DFT results

- ZnAg$_2$Mg$_5$ (space group Pbam, no. 55), $\mathrm{V_{Zn}}^{0}$, supercell of 32 atoms: r²SCAN+rVV10 DOS near E$_F$ (about ±0.4 eV) 0.289 states/eV per atom
- MgCu2Zn10 (space group P-1), Au substituting for Cu (site 2 of 2), 1 in 4: DFT (LDA) DOS near E$_F$ (about ±0.4 eV) 0.268 states/eV per atom
- Al$_8$TaTi$_3$ (space group Amm2, no. 38): DFT (r2SCAN) DOS near E$_F$ (about ±0.4 eV) 0.400 states/eV per atom
- GaRhMg$_2$ (space group P6$_3$/mmc, no. 194), $\mathrm{Si_{Ga}}$, 1 out of 8: DFT (r2SCAN) DOS near E$_F$ (about ±0.4 eV) 0.478 states/eV per atom
- Pd$_2$YLa (space group P4/mmm, no. 123), $\mathrm{Ni_{Pd}}$, 1 out of 16: DFT (PBEsol) DOS near E$_F$ (about ±0.4 eV) 0.795 states/eV per atom
- Mg$_8$SrBa$_3$ (space group R3m, no. 160), $\mathrm{Sn_{Mg}}$ (site 4 of 4), 1 out of 32: r²SCAN+SOC DOS near E$_F$ (about ±0.4 eV) 0.785 states/eV per atom
- RuTa$_3$ (space group Pm-3n, no. 223), $\mathrm{Pd_{Ru}}$, 1 out of 8: hybrid DFT (HSE06) DOS near E$_F$ (about ±0.4 eV) 0.450 states/eV per atom
- InNi$_4$Pd (space group F-43m, no. 216), $\mathrm{Ga_{In}}$, 1 out of 4: MS-B86bl DOS near E$_F$ (about ±0.4 eV) 1.052 states/eV per atom
- CuAu-type IrNb: HSE12s DOS near E$_F$ (about ±0.4 eV) 0.698 states/eV per atom
- CuV$_{12}$Ge$_3$ (space group Pmmm, no. 47), $\mathrm{Cu_{V}}^{0}$ (site 3 of 5), supercell of 32 atoms: GAM DOS near E$_F$ (about ±0.4 eV) 1.224 states/eV per atom
- trigonal barium disilicide, $\mathrm{V_{Ba}}^{0}$, supercell of 27 atoms: OFR2 DOS near E$_F$ (about ±0.4 eV) 0.379 states/eV per atom
- InLa$_2$SrN (space group P2/m, no. 10), $\mathrm{Ge_{In}}$, 1 out of 6: vdW-DF3-opt1 DOS near E$_F$ (about ±0.4 eV) 0.559 states/eV per atom
- FeBe$_{12}$ (space group I4/mmm, no. 139), $\mathrm{Pt_{Fe}}$, 1 out of 4: hybrid DFT (HSE06) DOS near E$_F$ (about ±0.4 eV) 0.130 states/eV per atom
- Ti3TaN (space group Pm-3m), neutral Ta vacancy, 40-atom cell: hybrid DFT (HSE06) DOS near E$_F$ (about ±0.4 eV) 0.472 states/eV per atom
- D019 Ir$_3$W, $\mathrm{Sb_{W}}$, with 16.7% antimony: optB86b-vdW DOS near E$_F$ (about ±0.4 eV) 0.558 states/eV per atom
- PoS2 (space group Fm-3m): DFT (LDA) DOS near E$_F$ (about ±0.4 eV) 0.314 states/eV per atom
- AlTi$_3$C (space group R-3m, no. 166), $\mathrm{Tl_{Al}}$, 1 out of 7: hybrid DFT (HSE06) DOS near E$_F$ (about ±0.4 eV) 0.448 states/eV per atom
- WGeSi (space group I4mm, no. 107), $\mathrm{O_{i}}^{0}$, supercell of 36 atoms: OFR2 DOS near E$_F$ (about ±0.4 eV) 0.211 states/eV per atom
- AlIn$_5$As$_3$Sb$_3$ (space group Amm2, no. 38): DFT (LDA) DOS near E$_F$ (about ±0.4 eV) 0.372 states/eV per atom
- SnIn$_9$Mg$_2$ (space group P4/mmm, no. 123), $\mathrm{Ca_{Mg}}$, 1 out of 4: hybrid DFT (HSE06) DOS near E$_F$ (about ±0.4 eV) 0.402 states/eV per atom
- Al$_2$Zr$_8$C$_3$N$_3$ (space group P-3m1, no. 164), $\mathrm{V_{Al}}^{0}$, supercell of 48 atoms: DFT (PBEsol) DOS near E$_F$ (about ±0.4 eV) 0.353 states/eV per atom
- ScPd14Zn (space group P4/mmm), Au substituting for Pd (site 2 of 5), 3.57% Au: DFT (PBEsol) DOS near E$_F$ (about ±0.4 eV) 1.059 states/eV per atom
- Pd$_2$PtHfTe$_8$ (space group P3m1, no. 156): DFT (r2SCAN) DOS near E$_F$ (about ±0.4 eV) 0.383 states/eV per atom
- Y$_2$CuGeBi (space group P6$_3$/mmc, no. 194), $\mathrm{Ta_{Y}}$, 1 out of 12: r²SCAN+SOC DOS near E$_F$ (about ±0.4 eV) 0.335 states/eV per atom